First-principles data

Crystal, Space group, Case, Method, Remark, Result
Mo, Im-3m, "Ru on one Mo site paired with F displaced from the center of a second, vacant Mo site, separated by 3.75 Å, their lattice sites by 4.46 Å, 2 host atoms adjacent to both, 5 Mo around F, 108-site supercell", RPBE on rescaled r2SCAN geometries, the same calculation in r2SCAN missed its lab check on indium's pairs in Cu and Ag; may include binding to the vacancy beside F, E_b (positive if bound) 0.058 eV
Co, Fm-3m, "interstitial-interstitial C–N complex, 108-site supercell, pair separation 3.70 Å, 1 common host neighbor, C coordinated by 6 Co and N by 6 Co", r2SCAN meta-GGA, not checked against measurements; r2SCAN overstates cobalt's moment, E_b (positive if bound) 0.205 eV
CuAl2, I4/mcm, "Ti-N pair (Ti on Al's site and interstitial N), θ phase structure, 96-site supercell, 3.74 Å apart, sharing 1 host neighbour, N beside 4 Al", RPBE on rescaled r2SCAN geometries, not checked against measurements, E_b (positive if bound) 0.031 eV
single Y atom on unsupported 1H-phase MoTe₂ monolayer with one substitutional O at an upper-face Te site, -, -, r2SCAN+rVV10, "this method missed its lab check; at its deepest site the atom has taken the place of one Mo, which it pushed off", "binding strength at the deepest site, measured from the isolated atom (positive if bound) 4.61 eV; relative energy of the deepest site (zero: Y atom in its bulk) -0.27 eV; relative energy of the deepest site (zero: adatom on pristine sheet) -2.59 eV"
Ni1 Si1, Pnma, "defect complex of Ge_Si with off-centre C_Ni, MnP prototype, 96 sites in the supercell, d = 3.41 Å, site distance 3.93 Å, common host neighbours: 1, 4 Si + 1 Ni around C", RPBE on rescaled r2SCAN geometries, not checked against measurements; may include binding to the vacancy beside C, E_b (positive if bound) 0.026 eV
one S atom on free-standing graphene with a V_6 pore whose 6 edge carbons are each capped by one H, -, -, HSE06-D3(BJ) on r2SCAN+rVV10 geometries, barely checked against measurements; a lower state that displaces an atom of the sheet isn't counted, "BE at the most stable site (vs. gas-phase atom, positive if bound) 1.47 eV; ΔE vs a pristine-sheet adatom (deepest site) -0.93 eV"
Ru, "P6₃/mmc, no. 194", "C-F pair (interstitial C and F off-centre on a vacant Ru site), 96-atom host supercell", RPBE on rescaled r2SCAN geometries, "not checked against measurements; may include binding to the vacancy beside F; the interaction reaches far, so further shells and periodic images may matter", binding energy of the lowest-energy configuration found (positive = attractive) 0.749 eV
Nb, Im-3m, "pair of substitutional titanium (replacing niobium) and interstitial oxygen atoms, supercell, N_sites = 108", r2SCAN meta-GGA, not checked against measurements, binding energy of the lowest-energy configuration found (positive = attractive) 0.510 eV
Ir, Fm-3m, "Ru on one Ir site paired with O displaced from the center of a second, vacant Ir site, supercell of 108 sites, pair distance 2.96 Å, ideal sites 2.72 Å apart, 1 shared host neighbour, O with 3 neighbouring Ir", r2SCAN meta-GGA, this method missed its lab check on indium's pairs in Cu and Ag; may include binding to the vacancy beside O, E_b (positive if bound) -0.111 eV
Cu, Fm-3m, "substitutional Mo-Mo pair on Cu sites, 108-site cell, d_pair = 2.37 Å, site-to-site distance 2.53 Å, 4 host neighbors in common", RPBE on rescaled r2SCAN geometries, "the same calculation in r2SCAN missed its lab check on indium's pairs in Cu and Ag; the interaction reaches far, so further shells and periodic images may matter", E_b (positive if bound) 1.166 eV
Ca single atom on free-standing 1H-phase MoS₂ monolayer with one Nb dopant occupying one Mo site, -, -, rev-vdW-DF2 on r2SCAN+rVV10 geometries, the same calculation in r2SCAN+rVV10 missed its lab check, "binding strength at the deepest site, measured from the isolated atom (positive if bound) 3.10 eV; transition-state energy relative to the isolated atom, for passage through the sheet 4.53 eV; relative energy of the deepest site (zero: adatom on pristine sheet) -1.75 eV; energy at the top of the pass-through path measured from the adatom state on the pristine monolayer 5.89 eV"
"one In atom on free-standing pristine monolayer 1H-WSe2, at 6% biaxial tension", -, -, r2SCAN+rVV10, this method missed its lab check, "binding strength at the deepest site, measured from the isolated atom (positive if bound) 1.68 eV; transition-state energy relative to the isolated atom, for passage through the sheet 1.11 eV; relative energy of the deepest site (zero: In atom in its bulk) 0.96 eV; E_f of the penetration transition state (μ_In = bulk In) 3.76 eV"
Al1 Ni1, Pm-3m, "F_Ni–O_Ni defect pair, with both F and O off-center,, CsCl prototype, 108 atoms in the defect-free supercell", PBEsol on rescaled r2SCAN geometries, "not checked against measurements; may include binding to the vacancies beside the guests; the two sharing one site, which wasn't tried, may be lower; the interaction reaches far, so further shells and periodic images may matter", binding energy of the lowest-energy configuration found (positive = attractive) 1.050 eV
one yttrium atom on free-standing graphene with a six-atom hole (one ring) whose 6 rim atoms each carry one fluorine atom, -, -, r2SCAN+rVV10, this method missed its lab check; a lower state that displaces an atom of the sheet isn't counted, "binding strength at the deepest site, measured from the isolated atom (positive if bound) 2.34 eV; relative energy of the deepest site (zero: Y atom in its bulk) 1.99 eV; relative energy of the deepest site (zero: adatom on pristine sheet) -0.59 eV"
free-standing graphene with a divacancy and a single Se atom, -, -, HSE06-D3(BJ) on r2SCAN+rVV10 geometries, barely checked against measurements, "BE at the most stable site (vs. gas-phase atom, positive if bound) 5.16 eV"
single In atom on unsupported pristine single-layer graphene at 2% equibiaxial tensile strain, -, -, HSE06+rVV10 on r2SCAN+rVV10 geometries, the same calculation in r2SCAN+rVV10 missed its lab check; may not be converged, "binding strength at the deepest site, measured from the isolated atom (positive if bound) 1.13 eV; transition-state energy relative to the isolated atom, for passage through the sheet 10.62 eV"
one Au atom on unsupported 1H-MoS₂ monolayer at 6% biaxial tensile strain with a closest pair of S vacancies split between the two faces, -, -, HSE06+rVV10 on r2SCAN+rVV10 geometries, the same calculation in r2SCAN+rVV10 missed its lab check, "binding strength at the deepest site, measured from the isolated atom (positive if bound) 4.70 eV; transition-state energy relative to the isolated atom, for passage through the sheet -4.74 eV; relative energy of the deepest site (zero: adatom on pristine sheet) -3.60 eV; energy at the top of the pass-through path measured from the adatom state on the pristine monolayer -3.64 eV"
single Cd atom on freestanding 1T-SnS₂ monolayer with one S vacancy in the top S layer, -, -, r2SCAN+rVV10, this method missed its lab check; a lower state that displaces an atom of the sheet isn't counted, "binding strength at the deepest site, measured from the isolated atom (positive if bound) 0.93 eV; relative energy of the deepest site (zero: Cd atom in its bulk) 0.40 eV; relative energy of the deepest site (zero: adatom on pristine sheet) -0.66 eV"
one C atom on free-standing monolayer h-BN with a four-atom hole (one B and its three neighbours), -, -, HSE06-D3(BJ) on r2SCAN+rVV10 geometries, barely checked against measurements, "BE at the most stable site (vs. gas-phase atom, positive if bound) 6.12 eV; ΔE vs a pristine-sheet adatom (deepest site) -5.12 eV"
"single Si atom on free-standing h-BN (monolayer), four-atom vacancy of one N and its three neighbours, 6 rim atoms → O", -, -, r2SCAN+rVV10, barely checked against measurements, "BE at the most stable site (vs. gas-phase atom, positive if bound) 0.59 eV; ΔE vs a pristine-sheet adatom (deepest site) 0.16 eV"
Rh, Fm-3m, "pair of substitutional titanium (replacing rhodium) and interstitial oxygen atoms, separated by 4.18 Å, 1 host atom adjacent to both, 4 Rh around O, 108-site supercell", RPBE on rescaled r2SCAN geometries, "not checked against measurements; the interaction reaches far, so further shells and periodic images may matter", E_b (positive if bound) 0.086 eV
"single Sc atom on unsupported 1H-phase MoSe₂ monolayer with a Mo vacancy and three of the Se atoms bonded to it also missing, cut from the upper face", -, -, HSE06+rVV10 on r2SCAN+rVV10 geometries, the same calculation in r2SCAN+rVV10 missed its lab check, "binding strength at the deepest site, measured from the isolated atom (positive if bound) 6.38 eV; relative energy of the deepest site (zero: adatom on pristine sheet) -4.77 eV"
Al, Fm-3m, "Cu on one Al site paired with S displaced from the center of a second, vacant Al site, separated by 3.86 Å, their lattice sites by 3.99 Å, 2 host atoms adjacent to both, 3 Al around S, 108-site supercell", RPBE on rescaled r2SCAN geometries, the same calculation in r2SCAN missed its lab check on indium's pairs in Cu and Ag; may include binding to the vacancy beside S; may not be converged with the k-mesh, E_b (positive if bound) -0.010 eV
"Nb adatom on a free-standing 1T-PtSe₂ monolayer with a nearest-neighbour Se divacancy across the layer, one vacancy in the top and one in the bottom face", -, -, RPBE on r2SCAN+rVV10 geometries, the same calculation in r2SCAN+rVV10 missed its lab check; may not be converged; a lower state that displaces an atom of the sheet isn't counted, "binding strength at the deepest site, measured from the isolated atom (positive if bound) 6.16 eV"